Relaxed structures from a DFT study of Mg on Al's site at the As core of the 90° Shockley partial in AlAs (F-43m)

They can include metastable forms and reference structures, such as a clean host or a free molecule. Learned potentials proposed many of the starting structures, and made any amorphous part.

The defect in the dipole's cell (Al287As288Mg, charge -3), relaxed in r2SCAN:
576
Lattice="19.6482 -19.728 0.0167 22.0094 19.728 -0.0284 0 0 16.0645" pbc="T T T"
As 20.44 -16.854 0.033
Al 22.733 -16.023 0.028
As 15.674 -13.569 0.021
As 22.636 -13.56 0.015
Al 17.997 -12.744 0.02
As 10.989 -10.258 0.029
As 17.976 -10.275 0.013
Al 20.299 -9.452 0.008
Al 13.323 -9.427 0.007
As 20.341 -6.988 0.006
Al 29.557 -6.2 0.006
Al 8.611 -6.122 0.024
Al 15.716 -6.147 0.003
As 36.294 -3.815 0.013
As 8.52 -3.665 0.027
Al 3.818 -2.866 0.028
Al 18.209 -2.868 0.001
As 18.575 -0.425 -0.005
As 38.308 -0.437 0.006
Al 7.934 0.403 0.046
As 35.451 2.8 0.009
As 21.197 2.878 -0.008
Al 30.643 3.676 0.035
Al 37.771 3.684 0.003
Al 16.692 3.763 -0.006
As 16.756 6.204 -0.003
As 23.639 6.174 -0.005
As 30.639 6.16 0.036
Al 19.055 7.007 -0.004
Al 25.974 6.987 -0.001
Al 32.988 6.973 0.005
As 19.067 9.457 0.004
As 26.001 9.454 0.002
Al 14.461 10.223 0.011
Al 21.37 10.282 0
Al 28.328 10.285 0.009
As 14.435 12.659 0.044
As 21.325 12.738 0.004
As 28.299 12.752 0
Al 16.728 13.481 0.005
Al 23.632 13.564 0.001
As 23.521 16.022 0.001
Al 18.891 16.827 0.003
As 3.468 -0.417 0.099
Al 1.136 0.417 0.058
Al 31.971 -2.995 0.202
Al 13.979 0.616 0.252
As 32.555 -0.628 0.773
Al 11.656 0.607 1.363
As 34.808 -0.638 1.84
As 12.26 -3.574 1.864
As 28.833 -0.468 1.867
Al 24.387 0.423 1.921
As 10.972 2.932 1.923
As 16.973 -16.849 2.036
Al 19.281 -16.021 2.037
As 19.172 -13.56 2.027
As 26.067 -13.526 1.994
Al 14.469 -12.773 2.028
Al 21.482 -12.738 2.021
As 14.473 -10.283 2.02
As 21.452 -10.278 2.014
As 28.338 -10.279 1.993
Al 16.808 -9.453 2.022
Al 30.655 -9.523 2.001
Al 9.83 -9.397 2.04
Al 23.76 -9.446 2.01
As 30.646 -7.097 2.002
As 16.855 -6.98 2.023
As 23.792 -6.99 2.004
As 9.842 -6.901 2.03
Al 19.193 -6.161 2.014
Al 26.106 -6.177 1.995
Al 12.192 -6.059 1.959
As 5.035 -3.67 2.044
As 19.331 -3.697 2.016
As 26.204 -3.719 1.981
Al 35.167 -3.065 2.043
Al 21.675 -2.859 1.995
Al 28.521 -2.926 1.982
Al 14.703 -2.815 1.989
As 22.025 -0.409 1.98
Al 17.545 0.412 2.033
Al 39.336 0.423 2.024
As 4.23 2.87 2.015
As 17.771 2.874 2.004
As 24.7 2.877 1.982
Al 34.183 3.557 2.015
Al 20.076 3.708 2.006
Al 27.078 3.667 1.983
Al 6.491 3.755 1.972
Al 13.239 3.795 1.969
As 27.145 6.147 2.001
As 34.145 6.072 2.006
As 13.3 6.228 2.001
As 20.18 6.169 2.008
Al 8.716 7.011 1.957
Al 15.608 6.992 2.008
Al 22.494 6.998 2.007
Al 29.485 6.983 2.045
As 15.613 9.432 2.022
As 22.523 9.461 2.012
As 29.511 9.469 2.024
Al 17.909 10.255 2.018
Al 24.843 10.287 2.013
As 17.867 12.702 2.03
As 24.812 12.752 2.013
Al 20.155 13.547 2.016
Al 27.132 13.594 2.014
As 20.042 16.002 2.018
Al 22.325 16.846 2.009
As 22.012 19.302 2.02
Al 32.948 -6.33 2.104
Al 7.36 -2.791 2.071
As 15.272 -0.421 2.066
Al 4.657 0.424 2.08
As 31.746 2.79 2.092
As 32.914 -3.917 2.222
As 7.037 -0.342 2.192
Al 31.087 0.386 2.377
As 11.798 -0.388 3.679
Al 11.204 -2.759 3.934
Al 27.733 0.386 3.865
As 20.44 -16.854 4.045
Al 22.739 -16.027 4.041
As 15.672 -13.574 4.034
As 22.628 -13.569 4.029
Al 17.995 -12.749 4.032
Al 24.926 -12.743 4.018
As 10.992 -10.277 4.039
As 17.977 -10.282 4.026
As 24.884 -10.292 4.015
Al 20.298 -9.459 4.021
Al 27.189 -9.491 4.005
Al 13.315 -9.406 4.021
As 27.185 -7.055 4.005
As 20.341 -6.997 4.016
As 13.338 -6.912 3.999
Al 29.505 -6.33 4.007
Al 22.659 -6.162 4.009
Al 15.697 -6.124 4.03
Al 8.686 -6.008 4.043
As 29.498 -3.917 3.979
As 15.803 -3.656 4.037
As 22.787 -3.703 4
As 8.719 -3.491 4.049
Al 3.792 -2.871 4.042
Al 18.188 -2.852 4.021
Al 25.112 -2.877 3.988
As 3.448 -0.419 4.039
As 25.408 -0.423 3.964
As 38.132 -0.428 3.971
Al 1.12 0.417 4.039
Al 14.094 0.392 4.04
Al 20.926 0.419 4.022
Al 35.741 0.387 3.98
As 28.223 2.827 4.009
As 35.446 2.844 4.016
As 14.328 2.865 3.964
As 21.216 2.874 4.007
As 7.568 3.012 4.005
Al 16.626 3.691 4.004
Al 23.553 3.701 4
Al 37.78 3.683 4.008
Al 9.869 3.783 3.954
As 16.724 6.149 4.016
As 9.861 6.226 3.958
As 23.655 6.169 4.008
Al 12.159 7.014 4.003
Al 19.028 6.978 4.017
Al 25.99 6.988 4.012
Al 32.993 6.951 4.022
As 12.152 9.445 4.009
As 19.052 9.435 4.027
As 26.027 9.467 4.015
Al 14.467 10.207 4.042
Al 21.355 10.271 4.02
Al 28.355 10.323 4.027
As 21.313 12.73 4.026
As 28.362 12.812 4.017
Al 16.716 13.505 4.048
Al 23.618 13.558 4.019
As 23.5 16.016 4.019
Al 18.871 16.846 4.019
As 36.275 -3.775 4.092
As 18.58 -0.41 4.077
Al 30.638 3.627 4.106
As 30.645 6.118 4.062
As 14.446 12.632 4.086
Al 31.723 -3.031 4.19
Al 8.056 0.615 4.281
As 31.198 -0.619 4.617
Al 10.375 0.606 5.388
As 28.893 -0.634 5.746
As 10.985 2.939 5.941
As 19.159 -13.57 6.044
As 26.063 -13.528 6.04
Al 21.471 -12.75 6.038
Al 14.508 -12.732 6.045
As 14.491 -10.255 6.027
As 21.438 -10.289 6.032
As 28.336 -10.283 6.013
Al 23.745 -9.461 6.021
Al 30.648 -9.502 6.033
Al 9.832 -9.411 6.049
Al 16.823 -9.444 6.033
As 30.63 -7.074 6.04
As 16.868 -6.98 6.024
As 23.767 -7.008 6.019
As 9.843 -6.913 6.045
Al 19.202 -6.162 6.024
Al 26.08 -6.211 6.015
Al 12.19 -6.063 6.028
As 26.151 -3.763 6.004
As 5.013 -3.698 6.037
As 19.34 -3.704 6.017
As 12.251 -3.574 6.027
Al 28.474 -3.05 5.992
Al 21.682 -2.867 6.015
Al 7.325 -2.808 6.039
As 34.82 -0.46 6.039
As 22.041 -0.421 6.019
Al 24.373 0.422 6.007
Al 39.262 0.407 6.011
As 4.219 2.874 6.038
As 17.748 2.866 6.016
As 24.693 2.876 6.011
Al 13.272 3.73 5.981
Al 20.068 3.691 6.011
Al 27.063 3.673 6.014
Al 6.489 3.753 6.037
As 27.143 6.15 6.023
As 13.295 6.18 5.999
As 20.176 6.154 6.019
As 34.198 6.157 6.033
Al 8.717 7.005 5.978
Al 15.598 6.977 6.028
Al 22.492 6.984 6.015
As 22.521 9.447 6.022
As 29.512 9.459 6.036
Al 17.904 10.258 6.036
Al 24.839 10.272 6.021
As 24.804 12.735 6.02
Al 20.148 13.562 6.032
Al 27.12 13.575 6.017
As 20.031 16.021 6.034
Al 22.317 16.859 6.025
As 21.991 19.316 6.012
As 16.948 -16.857 6.053
Al 19.264 -16.035 6.05
Al 32.928 -6.274 6.091
Al 35.088 -2.919 6.076
Al 14.665 -2.794 6.065
As 6.76 -0.409 6.11
Al 4.487 0.413 6.077
Al 17.381 0.418 6.07
As 31.949 2.842 6.101
Al 34.275 3.681 6.062
Al 29.488 6.97 6.061
As 15.61 9.42 6.051
As 17.863 12.708 6.056
As 32.87 -3.85 6.156
As 14.993 -0.348 6.187
Al 32.542 0.427 6.345
As 10.228 -0.404 7.686
Al 10.84 -2.785 7.942
Al 28.037 0.35 7.899
As 22.626 -13.569 8.046
Al 24.914 -12.712 8.035
As 17.974 -10.275 8.046
As 24.881 -10.269 8.032
Al 20.296 -9.454 8.042
Al 27.191 -9.48 8.022
Al 13.323 -9.434 8.041
As 13.367 -6.956 8.015
As 20.337 -6.991 8.038
As 27.187 -7.043 8.027
Al 29.493 -6.267 8.047
Al 15.716 -6.15 8.035
Al 22.658 -6.161 8.032
As 29.52 -3.85 8.038
As 15.852 -3.693 8.029
As 22.791 -3.7 8.026
Al 18.214 -2.871 8.031
Al 25.119 -2.856 8.014
As 18.583 -0.428 8.022
As 25.574 -0.422 7.95
As 38.196 -0.423 8.042
Al 20.907 0.417 8.008
As 28.27 2.821 7.99
As 7.632 2.879 8.018
As 21.203 2.871 8.021
As 14.409 3.015 8.015
Al 23.54 3.702 8.017
Al 37.771 3.686 8.046
Al 9.886 3.769 7.955
Al 16.693 3.76 8.029
As 9.857 6.211 7.982
As 16.758 6.201 8.037
As 23.642 6.166 8.025
Al 12.164 6.989 8.007
Al 19.055 7.004 8.029
Al 25.977 6.977 8.029
As 12.156 9.425 8.014
As 26.004 9.447 8.031
As 19.07 9.454 8.037
Al 21.37 10.284 8.03
Al 28.329 10.283 8.039
As 21.326 12.741 8.033
As 28.3 12.75 8.03
Al 23.631 13.567 8.029
As 23.52 16.024 8.023
Al 18.85 16.852 8.041
As 20.43 -16.857 8.059
Al 22.725 -16.03 8.057
As 15.674 -13.567 8.058
Al 17.995 -12.744 8.055
As 10.99 -10.274 8.062
Al 8.612 -6.124 8.055
As 8.522 -3.667 8.058
As 36.232 -3.734 8.088
Al 3.817 -2.862 8.054
As 3.455 -0.415 8.115
Al 1.116 0.414 8.061
Al 7.938 0.404 8.077
As 35.459 2.823 8.067
Al 30.671 3.584 8.102
As 30.66 6.094 8.058
Al 32.994 6.953 8.051
Al 14.454 10.242 8.052
As 14.417 12.683 8.089
Al 16.694 13.547 8.052
Al 31.776 -2.946 8.155
As 31.444 -0.584 8.156
Al 35.812 0.34 8.159
Al 13.979 0.617 8.284
Al 11.656 0.608 9.396
As 12.261 -3.575 9.896
As 26.067 -13.527 10.026
As 21.446 -10.282 10.048
As 28.341 -10.278 10.025
Al 23.752 -9.453 10.044
Al 30.659 -9.512 10.037
As 30.647 -7.089 10.036
As 23.778 -6.999 10.041
Al 19.193 -6.162 10.048
Al 26.089 -6.188 10.034
Al 12.193 -6.06 9.99
As 26.176 -3.736 10.028
Al 21.674 -2.862 10.032
Al 28.484 -2.924 10.034
Al 14.704 -2.817 10.019
As 28.781 -0.478 10.03
As 22.019 -0.413 10.016
Al 24.383 0.411 9.951
Al 39.346 0.416 10.026
As 4.228 2.869 10.044
As 10.972 2.934 9.956
As 17.773 2.869 10.035
As 24.703 2.868 10.013
Al 20.078 3.703 10.034
Al 27.085 3.652 10.012
Al 6.49 3.755 10.003
Al 13.239 3.798 10.002
As 27.148 6.137 10.026
As 13.299 6.232 10.034
As 20.183 6.163 10.036
Al 8.717 7.014 9.99
Al 15.606 7 10.041
Al 22.496 6.996 10.034
As 22.526 9.459 10.039
As 29.514 9.458 10.043
Al 17.907 10.265 10.041
Al 24.844 10.287 10.038
As 17.865 12.711 10.042
As 24.813 12.753 10.039
Al 20.152 13.555 10.039
Al 27.132 13.596 10.042
As 20.041 16.007 10.031
Al 22.323 16.847 10.028
As 22.022 19.302 10.027
As 16.971 -16.852 10.073
Al 19.274 -16.025 10.069
As 19.171 -13.563 10.059
Al 14.469 -12.774 10.069
Al 21.479 -12.743 10.054
As 14.474 -10.283 10.055
Al 16.808 -9.453 10.056
Al 9.83 -9.4 10.069
As 16.855 -6.98 10.057
As 9.843 -6.903 10.061
Al 32.918 -6.208 10.113
As 5.035 -3.668 10.07
As 19.33 -3.699 10.05
Al 7.36 -2.79 10.1
Al 35.112 -2.815 10.101
As 15.273 -0.422 10.095
As 34.606 -0.441 10.108
Al 4.652 0.423 10.1
Al 17.549 0.408 10.061
Al 34.199 3.539 10.089
As 34.151 6.065 10.054
Al 29.493 6.967 10.055
As 15.61 9.442 10.055
As 32.872 -3.774 10.178
As 7.034 -0.341 10.218
As 31.783 2.734 10.151
Al 31.187 0.286 10.352
As 11.798 -0.387 11.71
As 24.886 -10.293 12.048
Al 27.19 -9.492 12.036
As 27.186 -7.058 12.039
As 13.337 -6.909 12.031
Al 29.505 -6.328 12.041
Al 22.657 -6.162 12.047
As 29.504 -3.925 12.014
As 22.781 -3.705 12.043
Al 25.105 -2.88 12.034
Al 11.203 -2.758 11.965
As 25.363 -0.424 12.02
As 38.293 -0.423 12.039
Al 35.928 0.344 11.957
Al 27.67 0.405 11.953
As 28.212 2.838 12.049
As 14.328 2.865 11.995
As 21.214 2.874 12.038
As 7.568 3.014 12.037
Al 16.627 3.69 12.034
Al 23.55 3.703 12.023
Al 9.869 3.787 11.986
As 16.725 6.149 12.044
As 9.863 6.231 11.992
As 23.655 6.171 12.036
Al 12.161 7.022 12.037
Al 19.03 6.976 12.042
Al 25.99 6.994 12.031
As 19.055 9.432 12.045
As 12.155 9.454 12.043
As 26.026 9.472 12.041
Al 21.357 10.271 12.046
Al 28.357 10.323 12.048
As 21.315 12.728 12.047
As 28.361 12.812 12.044
Al 23.62 13.558 12.045
As 23.502 16.015 12.04
Al 18.89 16.85 12.043
As 20.44 -16.855 12.075
Al 22.738 -16.028 12.072
As 15.684 -13.567 12.07
As 22.63 -13.57 12.061
Al 18.001 -12.744 12.065
Al 24.927 -12.744 12.05
As 10.991 -10.27 12.072
As 17.98 -10.278 12.06
Al 20.3 -9.457 12.056
Al 13.315 -9.403 12.053
As 20.341 -6.995 12.052
Al 15.697 -6.123 12.062
Al 8.685 -6.006 12.072
As 36.289 -3.767 12.051
As 15.802 -3.655 12.07
As 8.717 -3.488 12.079
Al 3.793 -2.872 12.069
Al 18.186 -2.853 12.054
As 3.456 -0.419 12.063
As 18.574 -0.41 12.11
Al 1.131 0.417 12.053
Al 14.095 0.392 12.069
Al 20.917 0.42 12.052
As 35.471 2.822 12.085
Al 30.636 3.637 12.126
Al 37.774 3.688 12.051
As 30.639 6.13 12.075
Al 32.989 6.958 12.052
Al 14.46 10.249 12.06
As 14.433 12.684 12.081
Al 16.718 13.527 12.05
Al 31.72 -3.002 12.214
Al 8.052 0.615 12.311
As 31.277 -0.611 12.705
Al 10.372 0.605 13.419
As 28.947 -0.614 13.76
As 28.344 -10.275 14.046
Al 26.096 -6.203 14.049
As 26.183 -3.755 14.043
Al 28.505 -3.017 14.008
As 34.969 -0.534 13.98
Al 24.332 0.439 14.036
Al 39.376 0.416 14.047
As 10.985 2.938 13.972
As 17.748 2.867 14.047
As 24.68 2.889 14.043
Al 13.273 3.729 14.012
Al 20.067 3.694 14.042
Al 27.044 3.705 14.028
As 13.296 6.179 14.03
As 20.176 6.158 14.049
Al 8.72 7.011 14.012
Al 22.492 6.987 14.044
Al 27.12 13.574 14.048
As 16.965 -16.857 14.09
Al 19.273 -16.029 14.086
As 19.169 -13.565 14.077
As 26.066 -13.524 14.073
Al 14.511 -12.721 14.072
Al 21.479 -12.745 14.071
As 21.447 -10.283 14.065
As 14.494 -10.246 14.059
Al 23.754 -9.454 14.054
Al 30.655 -9.491 14.068
Al 9.83 -9.401 14.078
Al 16.825 -9.439 14.066
As 30.652 -7.06 14.07
As 16.868 -6.976 14.058
As 23.781 -7.001 14.054
As 9.841 -6.905 14.077
Al 32.95 -6.253 14.117
Al 19.202 -6.16 14.059
Al 12.189 -6.059 14.06
As 5.01 -3.699 14.069
As 19.335 -3.703 14.053
As 12.25 -3.57 14.06
Al 21.674 -2.865 14.051
Al 35.183 -2.943 14.065
Al 7.322 -2.807 14.071
Al 14.663 -2.793 14.097
As 6.757 -0.408 14.143
As 22.015 -0.417 14.06
Al 4.482 0.413 14.111
Al 17.377 0.42 14.103
As 4.219 2.875 14.07
As 31.889 2.949 14.137
Al 34.243 3.698 14.071
Al 6.49 3.755 14.07
As 27.135 6.175 14.051
As 34.203 6.176 14.064
Al 15.596 6.984 14.05
Al 29.483 6.989 14.075
As 15.608 9.429 14.062
As 22.52 9.45 14.052
As 29.509 9.474 14.063
Al 17.909 10.249 14.054
Al 24.84 10.274 14.05
As 17.873 12.693 14.053
As 24.802 12.738 14.051
Al 20.158 13.552 14.058
As 20.051 16.007 14.055
Al 22.334 16.852 14.056
As 22.07 19.313 14.059
As 32.93 -3.825 14.172
As 14.992 -0.347 14.218
Mg 32.691 0.529 14.498
As 10.226 -0.403 15.718
Al 27.966 0.412 15.861
As 13.366 -6.951 16.047
Al 25.128 -2.857 16.036
Al 10.838 -2.783 15.975
As 25.558 -0.411 15.966
Al 35.974 0.34 15.965
Al 20.893 0.426 16.048
As 28.247 2.864 16.01
As 14.409 3.014 16.047
Al 23.533 3.712 16.05
Al 9.886 3.767 15.987
As 9.857 6.209 16.014
Al 12.164 6.985 16.039
As 12.158 9.419 16.046
Al 24.925 -12.697 16.067
As 24.902 -10.248 16.064
Al 27.215 -9.448 16.053
As 27.241 -6.996 16.058
Al 22.664 -6.158 16.062
As 15.849 -3.69 16.062
As 22.798 -3.695 16.056
As 29.638 -3.741 16.058
As 7.631 2.879 16.051
